Compound	System	Functional	Result
[GaCl(H<sub>2</sub>O)<sub>5</sub>]²⁺ dissolved in water	S = 0 state in an octahedral environment	B3LYP-D4/C-PCM with no outer waters	bond distance R(Ga–Cl) 2.242 Å; d<sub>min</sub>(Ga–OH2) 2.024 Å; Ga–H2O bond length (max) 2.042 Å
GaCl<sub>4</sub>⁻ (aq)	tetrahedrally coordinated, S = 0 state	B3LYP-D4/C-PCM with no outer waters	bond distance R(Ga–Cl) 2.219 Å